Relaxed structures from a DFT study of interstitial O at the Si core of the basal 30° Shockley partial in SiC (P63mc)

They can include metastable forms and reference structures, such as a clean host or a free molecule. Learned potentials proposed many of the starting structures, and made any amorphous part.

The defect in the perfect supercell (C448OSi448), relaxed in r2SCAN:
897
Lattice="18.6574 -20.1532 -1.5388 18.6574 20.1532 1.5388 0 0 12.3107" pbc="T T T"
C 31.881 -3.176 -0.099
Si 17.772 -17.642 0.017
C 17.772 -15.742 0.01
Si 15.996 -15.119 0.008
Si 21.33 -15.109 0.004
C 15.995 -13.229 0.005
C 21.327 -13.222 0.001
Si 14.218 -12.599 0.003
Si 19.548 -12.594 0.003
Si 24.879 -12.596 0
C 14.217 -10.703 0.002
C 19.547 -10.7 0.002
C 24.877 -10.701 -0.002
Si 10.664 -10.079 0.002
Si 15.994 -10.078 0.002
Si 21.324 -10.077 0
Si 26.653 -10.079 -0.005
C 10.664 -8.19 0.002
C 15.993 -8.19 0.001
C 21.323 -8.188 -0.002
C 26.651 -8.19 -0.008
Si 7.109 -7.558 0.002
Si 12.44 -7.559 0.002
Si 17.77 -7.558 0
Si 23.099 -7.558 -0.005
Si 28.427 -7.561 -0.012
C 7.109 -5.663 0.004
C 12.441 -5.664 0.001
C 17.77 -5.663 -0.002
C 23.098 -5.663 -0.007
C 28.425 -5.666 -0.017
Si 31.953 -5.059 -0.043
Si 5.332 -5.038 0.006
Si 10.664 -5.04 0.003
Si 15.993 -5.04 0
Si 21.322 -5.039 -0.004
Si 26.649 -5.04 -0.012
C 10.665 -3.151 0.003
C 15.994 -3.151 0
C 21.322 -3.151 -0.004
C 26.646 -3.151 -0.012
C 5.331 -3.149 0.009
Si 3.553 -2.517 0.014
Si 8.89 -2.52 0.005
Si 14.218 -2.52 0.001
Si 19.546 -2.52 -0.003
Si 24.871 -2.52 -0.008
Si 30.15 -2.525 -0.049
C 35.532 -0.662 -0.004
C 3.557 -0.623 0.015
C 8.89 -0.625 0.006
C 14.218 -0.626 0.001
C 19.547 -0.625 -0.002
C 24.875 -0.625 -0.005
C 30.2 -0.63 -0.012
Si 5.335 0 0.01
Si 10.666 -0.002 0.003
Si 15.995 -0.002 -0.001
Si 32.74 -2.561 1.415
Si 16.843 17.594 1.377
C 15.108 -15.743 1.546
C 20.449 -15.721 1.547
Si 18.664 -15.112 1.546
C 13.329 -13.229 1.542
C 18.661 -13.224 1.543
C 23.991 -13.225 1.54
Si 16.883 -12.596 1.543
Si 22.214 -12.593 1.541
C 11.552 -10.703 1.541
C 16.882 -10.701 1.541
C 22.212 -10.699 1.539
Si 13.328 -10.079 1.541
Si 18.659 -10.077 1.54
Si 23.989 -10.077 1.537
C 7.998 -8.189 1.541
C 13.328 -8.19 1.54
C 18.658 -8.188 1.539
C 23.987 -8.189 1.534
C 29.317 -8.192 1.528
Si 9.775 -7.559 1.541
Si 15.105 -7.558 1.54
Si 20.434 -7.557 1.537
Si 25.764 -7.559 1.531
C 9.776 -5.664 1.541
C 15.105 -5.664 1.539
C 20.434 -5.663 1.535
C 25.762 -5.664 1.528
C 31.093 -5.668 1.518
Si 7.999 -5.04 1.542
Si 13.329 -5.04 1.54
Si 18.658 -5.039 1.537
Si 23.986 -5.039 1.532
Si 29.314 -5.042 1.522
C 8.001 -3.151 1.544
C 13.33 -3.152 1.54
C 18.658 -3.151 1.537
C 23.985 -3.151 1.532
C 29.31 -3.153 1.521
Si 6.225 -2.519 1.546
Si 11.554 -2.52 1.542
Si 16.882 -2.52 1.538
Si 22.209 -2.519 1.534
Si 27.535 -2.521 1.528
C 32.871 -0.666 1.525
C 6.225 -0.624 1.547
C 11.554 -0.626 1.542
C 16.882 -0.625 1.538
C 22.211 -0.625 1.535
C 27.541 -0.626 1.532
Si 8.002 -0.001 1.544
Si 13.33 -0.002 1.54
Si 18.659 -0.001 1.537
Si 23.988 -0.001 1.534
Si 29.32 -0.005 1.531
C 8.001 1.888 1.543
C 13.33 1.887 1.539
C 18.659 1.887 1.537
C 23.989 1.888 1.535
C 29.321 1.884 1.537
Si 4.45 2.521 1.545
Si 9.778 2.518 1.54
Si 15.107 2.518 1.537
Si 20.436 2.519 1.536
Si 25.766 2.518 1.536
Si 31.1 2.512 1.541
C 4.448 4.416 1.543
C 9.777 4.412 1.538
C 15.106 4.412 1.536
C 20.436 4.414 1.536
C 25.767 4.413 1.538
C 31.098 4.408 1.543
Si 8 5.037 1.54
Si 13.329 5.035 1.537
Si 18.66 5.037 1.536
Si 23.99 5.037 1.537
Si 29.322 5.034 1.54
C 7.998 6.925 1.538
C 13.328 6.923 1.535
C 18.659 6.926 1.536
C 23.99 6.926 1.538
C 29.321 6.923 1.54
Si 11.55 7.553 1.535
Si 16.882 7.555 1.535
Si 22.213 7.557 1.537
Si 27.545 7.555 1.539
C 11.547 9.446 1.532
C 16.881 9.45 1.532
C 22.213 9.452 1.538
C 27.544 9.45 1.54
Si 13.322 10.066 1.529
Si 18.657 10.075 1.535
Si 23.99 10.076 1.539
C 13.316 11.95 1.522
C 18.656 11.966 1.536
C 23.989 11.965 1.541
Si 15.09 12.571 1.51
Si 20.434 12.597 1.539
C 15.072 14.452 1.484
C 20.43 14.492 1.544
Si 18.65 15.114 1.541
C 18.693 -18.217 1.561
Si 20.458 -17.608 1.551
C 0.885 -0.609 1.569
Si 34.687 -0.097 1.601
Si 2.67 0.004 1.554
C 34.662 1.843 1.562
C 2.674 1.893 1.55
C 18.632 17.001 1.554
Si 18.649 20.141 1.556
O 34.987 -2.368 2.047
C 15.77 16.849 2.699
C 31.997 -3.155 3.046
Si 15.961 15.038 3.022
Si 17.779 -17.612 3.097
C 17.775 -15.724 3.09
Si 15.994 -15.113 3.086
Si 21.332 -15.106 3.086
C 15.994 -13.225 3.082
C 21.327 -13.221 3.083
Si 14.216 -12.596 3.081
Si 19.549 -12.593 3.082
Si 24.879 -12.595 3.078
C 14.216 -10.701 3.08
C 19.547 -10.699 3.08
C 24.877 -10.701 3.076
Si 10.663 -10.078 3.079
Si 15.993 -10.078 3.08
Si 21.324 -10.076 3.078
Si 26.654 -10.078 3.073
C 10.663 -8.19 3.079
C 15.993 -8.189 3.079
C 21.323 -8.188 3.075
C 26.652 -8.19 3.07
Si 7.11 -7.558 3.08
Si 12.44 -7.559 3.079
Si 17.77 -7.558 3.077
Si 23.099 -7.558 3.073
Si 28.429 -7.56 3.066
C 7.111 -5.663 3.081
C 12.441 -5.664 3.079
C 17.77 -5.663 3.076
C 23.098 -5.663 3.071
C 28.428 -5.665 3.062
Si 5.335 -5.039 3.082
Si 10.664 -5.04 3.08
Si 15.993 -5.04 3.077
Si 21.322 -5.039 3.073
Si 26.651 -5.041 3.066
Si 31.985 -5.042 3.058
C 10.665 -3.152 3.08
C 15.993 -3.151 3.077
C 21.321 -3.151 3.073
C 26.649 -3.152 3.067
C 5.338 -3.15 3.084
Si 3.564 -2.516 3.088
Si 8.89 -2.52 3.082
Si 14.217 -2.52 3.079
Si 19.545 -2.52 3.075
Si 24.873 -2.52 3.07
Si 30.208 -2.522 3.06
C 3.563 -0.621 3.092
C 8.89 -0.625 3.083
C 14.218 -0.626 3.078
C 19.547 -0.625 3.075
C 24.876 -0.625 3.072
C 30.212 -0.629 3.071
Si 5.34 0.002 3.087
Si 10.666 -0.002 3.08
Si 15.994 -0.002 3.077
Si 21.323 -0.001 3.074
Si 26.654 -0.002 3.071
Si 31.997 -0.014 3.068
Si 0.063 0.07 3.135
C 5.338 1.89 3.085
C 10.666 1.887 3.079
C 15.995 1.887 3.076
C 21.324 1.888 3.075
C 26.655 1.887 3.074
C 31.991 1.879 3.078
Si 7.114 2.52 3.082
Si 12.442 2.518 3.078
Si 17.771 2.518 3.075
Si 23.101 2.519 3.074
Si 28.433 2.517 3.075
Si 33.77 2.511 3.087
C 7.113 4.414 3.079
C 12.441 4.412 3.076
C 17.771 4.413 3.075
C 23.101 4.414 3.076
C 28.432 4.412 3.078
Si 5.336 5.04 3.081
Si 10.664 5.036 3.077
Si 15.994 5.036 3.075
Si 21.325 5.037 3.075
Si 26.656 5.036 3.077
Si 31.989 5.034 3.081
C 10.663 6.924 3.075
C 15.994 6.925 3.074
C 21.325 6.926 3.076
C 26.655 6.925 3.078
Si 8.886 7.556 3.076
Si 14.217 7.555 3.073
Si 19.548 7.557 3.075
Si 24.879 7.557 3.077
Si 30.21 7.555 3.079
C 14.215 9.449 3.069
C 8.884 9.45 3.073
C 19.547 9.452 3.074
C 24.878 9.451 3.078
Si 10.66 10.073 3.07
Si 15.992 10.075 3.069
Si 21.324 10.076 3.076
Si 26.656 10.075 3.079
C 15.989 11.967 3.064
C 21.323 11.966 3.078
Si 12.436 12.59 3.063
Si 17.77 12.595 3.077
Si 23.1 12.597 3.08
C 17.766 14.498 3.085
C 23.098 14.493 3.083
Si 21.32 15.119 3.083
C 21.313 17.009 3.09
Si 19.529 17.652 3.104
C 35.638 -0.479 3.245
C 18.666 -18.256 4.633
Si 20.444 -17.627 4.628
C 15.102 -15.722 4.632
C 20.44 -15.733 4.623
Si 18.662 -15.108 4.627
C 13.326 -13.224 4.62
C 18.661 -13.222 4.623
C 23.991 -13.225 4.618
Si 16.882 -12.594 4.622
Si 22.214 -12.593 4.62
C 11.551 -10.701 4.618
C 16.882 -10.7 4.619
C 22.212 -10.699 4.617
Si 13.328 -10.078 4.619
Si 18.658 -10.077 4.619
Si 23.989 -10.077 4.615
C 7.998 -8.19 4.618
C 13.328 -8.189 4.618
C 18.658 -8.188 4.616
C 23.987 -8.189 4.612
C 29.318 -8.191 4.605
Si 9.775 -7.559 4.618
Si 15.105 -7.558 4.618
Si 20.434 -7.557 4.614
Si 25.763 -7.559 4.608
C 9.776 -5.664 4.619
C 15.105 -5.664 4.617
C 20.433 -5.663 4.612
C 25.762 -5.664 4.605
C 31.095 -5.666 4.596
Si 8 -5.04 4.62
Si 13.329 -5.04 4.618
Si 18.657 -5.039 4.614
Si 23.985 -5.04 4.608
Si 29.317 -5.042 4.599
C 8.003 -3.151 4.621
C 13.329 -3.151 4.618
C 18.657 -3.151 4.614
C 23.985 -3.151 4.608
C 29.319 -3.153 4.597
Si 6.228 -2.519 4.625
Si 11.553 -2.521 4.619
Si 16.881 -2.52 4.616
Si 22.209 -2.519 4.611
Si 27.54 -2.521 4.603
Si 32.899 -2.503 4.59
C 6.227 -0.624 4.626
C 11.554 -0.626 4.619
C 16.882 -0.625 4.616
C 22.211 -0.625 4.612
C 27.543 -0.626 4.609
C 32.898 -0.611 4.614
Si 2.698 0.011 4.642
Si 8.003 -0.001 4.622
Si 13.33 -0.002 4.617
Si 18.659 -0.001 4.614
Si 23.988 -0.001 4.611
Si 29.322 -0.003 4.608
C 2.683 1.899 4.63
C 8.002 1.888 4.621
C 13.33 1.887 4.616
C 18.659 1.888 4.614
C 23.989 1.888 4.613
C 29.322 1.886 4.614
Si 4.456 2.526 4.626
Si 9.778 2.518 4.618
Si 15.107 2.518 4.615
Si 20.436 2.519 4.614
Si 25.766 2.518 4.613
Si 31.101 2.515 4.616
C 4.451 4.419 4.622
C 9.777 4.413 4.616
C 15.106 4.412 4.614
C 20.436 4.414 4.614
C 25.767 4.413 4.615
C 31.099 4.411 4.62
Si 8 5.038 4.618
Si 13.329 5.036 4.614
Si 18.66 5.037 4.614
Si 23.99 5.037 4.615
Si 29.322 5.035 4.617
C 7.998 6.926 4.615
C 13.329 6.924 4.612
C 18.659 6.926 4.614
C 23.99 6.926 4.615
C 29.321 6.925 4.618
Si 11.551 7.555 4.612
Si 16.882 7.556 4.612
Si 22.213 7.557 4.615
Si 27.544 7.556 4.617
C 11.55 9.45 4.609
C 16.882 9.452 4.609
C 22.213 9.452 4.615
C 27.544 9.451 4.617
Si 13.327 10.073 4.608
Si 18.659 10.075 4.613
Si 23.99 10.075 4.616
C 13.327 11.963 4.604
C 18.659 11.965 4.615
C 23.99 11.964 4.617
Si 15.104 12.592 4.61
Si 20.436 12.597 4.617
C 15.108 14.493 4.607
C 20.436 14.493 4.623
Si 18.659 15.121 4.635
C 0.935 -0.612 4.659
Si 34.666 0.07 4.691
C 34.649 1.936 4.655
C 18.732 17.011 4.696
Si 17.099 17.812 4.973
C 26.652 -8.19 6.147
Si 28.428 -7.56 6.143
C 23.097 -5.663 6.147
C 28.426 -5.666 6.137
Si 26.649 -5.041 6.142
Si 31.984 -5.039 6.132
C 21.32 -3.151 6.15
C 26.649 -3.152 6.14
C 31.99 -3.148 6.121
Si 24.873 -2.52 6.146
Si 30.209 -2.52 6.134
C 24.876 -0.625 6.149
C 30.211 -0.625 6.146
Si 26.653 -0.001 6.148
C 14.217 9.45 6.147
Si 10.662 10.074 6.148
Si 15.994 10.073 6.148
C 15.995 11.962 6.146
Si 12.437 12.593 6.142
Si 16.008 15.118 6.149
Si 17.772 -17.629 6.17
C 17.771 -15.734 6.165
Si 15.994 -15.109 6.168
Si 21.327 -15.113 6.162
C 15.995 -13.222 6.163
C 21.326 -13.225 6.159
Si 14.216 -12.595 6.159
Si 19.548 -12.593 6.161
Si 24.879 -12.595 6.156
C 14.216 -10.701 6.158
C 19.547 -10.699 6.158
C 24.877 -10.701 6.153
Si 10.663 -10.078 6.157
Si 15.993 -10.078 6.158
Si 21.323 -10.076 6.156
Si 26.654 -10.079 6.15
C 10.663 -8.19 6.158
C 15.993 -8.189 6.157
C 21.322 -8.188 6.153
Si 7.111 -7.559 6.158
Si 12.44 -7.559 6.157
Si 17.77 -7.558 6.155
Si 23.098 -7.558 6.15
C 7.114 -5.665 6.16
C 12.441 -5.664 6.157
C 17.77 -5.663 6.154
Si 5.339 -5.04 6.162
Si 10.665 -5.04 6.158
Si 15.993 -5.04 6.155
Si 21.321 -5.039 6.15
C 5.352 -3.151 6.17
C 10.666 -3.152 6.159
C 15.993 -3.151 6.155
Si 3.585 -2.516 6.18
Si 8.89 -2.52 6.161
Si 14.217 -2.52 6.156
Si 19.545 -2.52 6.152
C 3.578 -0.621 6.178
C 8.89 -0.625 6.161
C 14.218 -0.626 6.156
C 19.546 -0.625 6.153
C 35.553 -0.613 6.204
Si 0.018 0.01 6.185
Si 5.348 0.003 6.17
Si 10.667 -0.002 6.159
Si 15.994 -0.002 6.155
Si 21.323 -0.001 6.151
Si 31.989 0.002 6.151
C 5.342 1.891 6.165
C 10.666 1.887 6.157
C 15.995 1.887 6.154
C 21.324 1.888 6.152
C 26.655 1.887 6.151
C 31.986 1.891 6.16
Si 7.116 2.521 6.161
Si 12.442 2.518 6.155
Si 17.771 2.518 6.153
Si 23.101 2.519 6.152
Si 28.432 2.518 6.152
Si 33.757 2.544 6.179
C 7.113 4.415 6.158
C 12.441 4.412 6.153
C 17.771 4.413 6.153
C 23.101 4.414 6.153
C 28.432 4.412 6.155
Si 5.337 5.04 6.16
Si 10.665 5.036 6.154
Si 15.994 5.036 6.152
Si 21.325 5.037 6.153
Si 26.655 5.037 6.154
Si 31.983 5.042 6.161
C 10.663 6.925 6.152
C 15.994 6.925 6.151
C 21.325 6.926 6.153
C 26.655 6.926 6.155
Si 8.886 7.556 6.153
Si 14.217 7.555 6.15
Si 19.548 7.557 6.152
Si 24.879 7.557 6.155
Si 30.208 7.558 6.157
C 8.885 9.451 6.151
C 19.548 9.452 6.152
C 24.878 9.452 6.155
Si 21.325 10.076 6.154
Si 26.655 10.075 6.156
C 21.325 11.966 6.156
Si 17.772 12.594 6.154
Si 23.104 12.594 6.158
C 17.776 14.49 6.164
C 23.108 14.488 6.161
Si 21.335 15.113 6.164
C 16.022 17.008 6.223
C 21.37 17.001 6.184
Si 19.624 17.643 6.213
C 18.661 -18.264 7.708
Si 20.438 -17.633 7.705
C 15.105 -15.738 7.705
C 20.438 -15.738 7.701
Si 18.66 -15.115 7.704
C 13.328 -13.228 7.698
C 18.66 -13.226 7.7
C 23.991 -13.227 7.695
Si 16.883 -12.595 7.701
Si 22.213 -12.595 7.697
C 11.551 -10.702 7.696
C 16.882 -10.701 7.698
C 22.212 -10.701 7.695
Si 13.328 -10.079 7.697
Si 18.659 -10.077 7.697
Si 23.988 -10.078 7.692
C 7.999 -8.19 7.697
C 13.328 -8.19 7.696
C 18.658 -8.188 7.694
C 23.986 -8.189 7.689
C 29.316 -8.193 7.682
Si 9.776 -7.559 7.697
Si 15.105 -7.558 7.696
Si 20.434 -7.557 7.692
Si 25.762 -7.559 7.685
C 9.777 -5.664 7.698
C 15.105 -5.664 7.694
C 20.434 -5.663 7.69
C 25.759 -5.665 7.68
C 31.089 -5.668 7.667
Si 8.001 -5.04 7.699
Si 13.329 -5.04 7.696
Si 18.657 -5.039 7.692
Si 23.984 -5.04 7.685
Si 29.312 -5.042 7.673
C 8.006 -3.152 7.702
C 13.33 -3.152 7.696
C 18.657 -3.151 7.692
C 23.982 -3.151 7.683
C 29.31 -3.153 7.668
Si 6.233 -2.519 7.707
Si 11.554 -2.521 7.697
Si 16.881 -2.52 7.693
Si 22.207 -2.519 7.687
Si 27.535 -2.521 7.677
Si 32.867 -2.52 7.669
C 0.904 -0.621 7.719
C 6.231 -0.624 7.707
C 11.554 -0.626 7.697
C 16.882 -0.625 7.693
C 22.21 -0.625 7.69
C 27.54 -0.626 7.685
C 32.875 -0.624 7.691
Si 2.679 0.003 7.712
Si 8.005 -0.001 7.702
Si 13.33 -0.002 7.695
Si 18.659 -0.001 7.692
Si 23.987 -0.001 7.688
Si 29.318 -0.002 7.685
Si 34.652 0.01 7.721
C 2.674 1.891 7.706
C 8.003 1.888 7.699
C 13.33 1.887 7.694
C 18.659 1.887 7.692
C 23.989 1.888 7.69
C 29.319 1.887 7.692
C 34.65 1.897 7.711
Si 4.45 2.522 7.702
Si 9.779 2.518 7.697
Si 15.107 2.518 7.693
Si 20.436 2.519 7.691
Si 25.766 2.519 7.69
Si 31.095 2.519 7.697
C 4.447 4.416 7.699
C 9.777 4.413 7.694
C 15.106 4.412 7.691
C 20.436 4.413 7.692
C 25.767 4.413 7.692
C 31.096 4.414 7.699
Si 8 5.037 7.696
Si 13.329 5.035 7.692
Si 18.66 5.036 7.691
Si 23.99 5.037 7.692
Si 29.32 5.037 7.696
C 7.998 6.926 7.693
C 13.329 6.924 7.689
C 18.66 6.925 7.691
C 23.99 6.926 7.693
C 29.32 6.926 7.696
Si 11.552 7.555 7.69
Si 16.883 7.555 7.689
Si 22.213 7.557 7.693
Si 27.544 7.556 7.695
C 11.551 9.45 7.687
C 16.883 9.449 7.687
C 22.213 9.452 7.693
C 27.543 9.451 7.695
Si 13.328 10.072 7.685
Si 18.66 10.074 7.691
Si 23.991 10.075 7.695
C 13.327 11.961 7.68
C 18.66 11.964 7.692
C 23.991 11.964 7.697
Si 15.103 12.593 7.682
Si 20.437 12.596 7.696
C 15.104 14.488 7.675
C 20.441 14.492 7.701
Si 18.666 15.118 7.703
C 18.678 17.012 7.722
Si 16.893 17.642 7.753
Si 17.77 -17.638 9.247
C 17.772 -15.742 9.242
Si 15.994 -15.121 9.245
Si 21.325 -15.116 9.24
C 15.994 -13.23 9.24
C 21.325 -13.227 9.237
Si 14.218 -12.599 9.237
Si 19.548 -12.596 9.238
Si 24.879 -12.596 9.233
C 14.217 -10.703 9.236
C 19.547 -10.701 9.235
C 24.876 -10.702 9.231
Si 10.664 -10.079 9.235
Si 15.993 -10.078 9.236
Si 21.323 -10.077 9.233
Si 26.652 -10.08 9.228
C 10.664 -8.19 9.236
C 15.993 -8.189 9.234
C 21.322 -8.188 9.231
C 26.649 -8.191 9.224
Si 7.11 -7.558 9.236
Si 12.44 -7.559 9.235
Si 17.77 -7.558 9.233
Si 23.099 -7.558 9.228
Si 28.425 -7.562 9.219
C 7.111 -5.664 9.238
C 12.441 -5.664 9.235
C 17.77 -5.663 9.232
C 23.098 -5.663 9.226
C 28.419 -5.668 9.21
Si 5.335 -5.039 9.24
Si 10.665 -5.04 9.236
Si 15.993 -5.04 9.233
Si 21.322 -5.039 9.228
Si 26.645 -5.041 9.217
Si 31.971 -5.049 9.204
C 5.338 -3.15 9.244
C 10.667 -3.152 9.237
C 15.994 -3.151 9.233
C 21.321 -3.15 9.228
C 26.638 -3.152 9.212
C 31.961 -3.159 9.19
Si 3.562 -2.518 9.25
Si 8.891 -2.52 9.24
Si 14.218 -2.52 9.234
Si 19.545 -2.52 9.23
Si 24.867 -2.52 9.221
Si 30.189 -2.523 9.207
C 8.891 -0.625 9.24
C 14.218 -0.626 9.234
C 19.546 -0.625 9.23
C 24.873 -0.625 9.226
C 30.203 -0.628 9.223
C 35.542 -0.625 9.246
Si 5.339 0 9.245
Si 10.667 -0.002 9.237
Si 15.995 -0.002 9.232
Si 21.323 -0.001 9.229
Si 26.651 -0.001 9.225
Si 31.981 -0.003 9.228
C 5.337 1.889 9.241
C 10.666 1.887 9.235
C 15.995 1.887 9.232
C 21.324 1.888 9.23
C 26.653 1.888 9.229
C 31.984 1.886 9.236
Si 7.113 2.519 9.238
Si 12.443 2.518 9.233
Si 17.771 2.518 9.231
Si 23.101 2.519 9.23
Si 28.431 2.518 9.231
Si 33.761 2.521 9.248
C 7.112 4.414 9.235
C 12.441 4.412 9.231
C 17.771 4.413 9.23
C 23.102 4.414 9.231
C 28.431 4.413 9.234
Si 5.335 5.038 9.237
Si 10.665 5.036 9.232
Si 15.995 5.035 9.23
Si 21.325 5.037 9.231
Si 26.655 5.037 9.232
Si 31.985 5.037 9.239
C 10.663 6.924 9.229
C 15.994 6.923 9.228
C 21.325 6.926 9.231
C 26.655 6.925 9.233
Si 8.886 7.556 9.231
Si 14.217 7.554 9.227
Si 19.548 7.556 9.23
Si 24.878 7.557 9.233
Si 30.209 7.556 9.235
C 14.216 9.447 9.224
C 8.884 9.45 9.228
C 19.548 9.451 9.23
C 24.878 9.451 9.234
Si 10.661 10.072 9.225
Si 15.994 10.071 9.224
Si 21.325 10.075 9.232
Si 26.656 10.075 9.235
C 15.993 11.959 9.22
C 21.325 11.965 9.234
Si 12.435 12.591 9.216
Si 17.769 12.594 9.229
Si 23.103 12.595 9.236
C 17.768 14.49 9.233
C 23.105 14.49 9.239
Si 15.988 15.107 9.217
Si 21.33 15.115 9.241
C 15.986 16.995 9.225
C 21.339 17.005 9.248
C 3.563 -0.623 9.25
Si 0.005 0 9.252
Si 19.565 17.639 9.258
C 31.074 -5.68 10.736
Si 29.301 -5.044 10.746
C 29.277 -3.156 10.731
Si 27.518 -2.521 10.749
Si 32.844 -2.53 10.72
C 15.09 14.472 10.741
Si 16.878 17.633 10.731
C 18.657 -18.273 10.786
Si 20.436 -17.636 10.784
C 15.109 -15.752 10.784
C 20.437 -15.74 10.78
Si 18.659 -15.118 10.781
C 13.33 -13.232 10.775
C 18.66 -13.228 10.777
C 23.991 -13.226 10.773
Si 16.883 -12.597 10.777
Si 22.214 -12.594 10.773
C 11.552 -10.704 10.774
C 16.882 -10.702 10.775
C 22.212 -10.7 10.771
Si 13.329 -10.079 10.774
Si 18.658 -10.077 10.774
Si 23.988 -10.077 10.769
C 7.998 -8.19 10.774
C 13.328 -8.19 10.774
C 18.658 -8.189 10.772
C 23.987 -8.189 10.767
C 29.311 -8.196 10.759
Si 9.775 -7.559 10.774
Si 15.105 -7.559 10.773
Si 20.434 -7.558 10.77
Si 25.763 -7.559 10.763
C 9.776 -5.664 10.775
C 15.105 -5.664 10.772
C 20.434 -5.663 10.768
C 25.762 -5.664 10.76
Si 7.999 -5.04 10.776
Si 13.329 -5.04 10.773
Si 18.658 -5.039 10.77
Si 23.985 -5.039 10.764
C 8.001 -3.151 10.779
C 13.33 -3.152 10.774
C 18.658 -3.151 10.77
C 23.984 -3.151 10.764
Si 6.224 -2.519 10.782
Si 11.554 -2.52 10.775
Si 16.882 -2.52 10.771
Si 22.209 -2.519 10.767
C 0.893 -0.626 10.791
C 6.225 -0.624 10.783
C 11.555 -0.626 10.775
C 16.882 -0.625 10.771
C 22.21 -0.625 10.768
C 27.535 -0.626 10.762
C 32.868 -0.634 10.762
Si 2.669 0 10.787
Si 8.002 -0.001 10.779
Si 13.331 -0.002 10.773
Si 18.659 -0.001 10.77
Si 23.987 -0.001 10.767
Si 29.314 -0.001 10.763
Si 34.647 -0.005 10.784
C 2.669 1.888 10.783
C 8.001 1.887 10.776
C 13.331 1.887 10.772
C 18.66 1.887 10.769
C 23.989 1.888 10.768
C 29.319 1.887 10.769
C 34.651 1.883 10.784
Si 4.446 2.519 10.78
Si 9.778 2.518 10.774
Si 15.107 2.518 10.77
Si 20.436 2.518 10.769
Si 25.766 2.518 10.769
Si 31.099 2.515 10.776
C 4.446 4.414 10.776
C 9.776 4.412 10.771
C 15.106 4.412 10.769
C 20.437 4.413 10.769
C 25.767 4.413 10.771
C 31.098 4.41 10.777
Si 8 5.037 10.773
Si 13.329 5.035 10.769
Si 18.66 5.036 10.769
Si 23.99 5.037 10.77
Si 29.321 5.035 10.774
C 7.998 6.925 10.77
C 13.328 6.923 10.767
C 18.66 6.925 10.769
C 23.99 6.926 10.771
C 29.321 6.924 10.773
Si 11.551 7.553 10.768
Si 16.883 7.553 10.766
Si 22.213 7.557 10.771
Si 27.544 7.556 10.773
C 11.549 9.447 10.764
C 16.883 9.447 10.763
C 22.213 9.452 10.771
C 27.544 9.451 10.773
Si 13.325 10.068 10.762
Si 18.659 10.074 10.768
Si 23.99 10.075 10.773
C 13.322 11.954 10.755
C 18.658 11.963 10.768
C 23.99 11.964 10.774
Si 15.098 12.582 10.754
Si 20.435 12.596 10.773
C 20.435 14.491 10.776
Si 18.657 15.114 10.774
C 18.66 17.004 10.78
C 15.963 16.978 12.188
Si 21.323 -0.001 12.307
Si 26.652 -0.002 12.304
Si 31.987 -0.01 12.306
C 5.337 1.888 12.317
C 10.666 1.887 12.312
C 15.995 1.887 12.309
C 21.324 1.888 12.308
C 26.654 1.887 12.307
C 31.987 1.879 12.314
Si 7.113 2.519 12.314
Si 12.442 2.517 12.31
Si 17.771 2.518 12.308
Si 23.101 2.519 12.308
Si 28.432 2.516 12.309
Si 33.772 2.497 12.334
C 7.112 4.413 12.312
C 12.441 4.412 12.309
C 17.771 4.413 12.308
C 23.101 4.413 12.309
C 28.432 4.411 12.311
Si 5.335 5.038 12.313
Si 10.664 5.035 12.309
Si 15.995 5.035 12.308
Si 21.325 5.037 12.308
Si 26.655 5.036 12.31
Si 31.989 5.03 12.316
C 10.662 6.923 12.307
C 15.994 6.924 12.306
C 21.325 6.926 12.309
C 26.655 6.925 12.311
Si 8.885 7.555 12.308
Si 14.216 7.553 12.305
Si 19.548 7.557 12.308
Si 24.879 7.557 12.31
Si 30.211 7.554 12.313
C 8.883 9.449 12.306
C 14.215 9.446 12.302
C 19.547 9.452 12.308
C 24.878 9.452 12.311
Si 10.658 10.07 12.303
Si 15.993 10.066 12.3
Si 21.324 10.076 12.31
Si 26.656 10.075 12.312
C 15.991 11.951 12.292
C 21.323 11.965 12.312
Si 12.428 12.583 12.29
Si 17.766 12.591 12.306
Si 23.101 12.596 12.313
C 17.761 14.487 12.308
C 23.1 14.491 12.316
Si 15.977 15.096 12.269
Si 21.322 15.114 12.317
C 21.322 17.003 12.324
Si 19.544 17.634 12.326
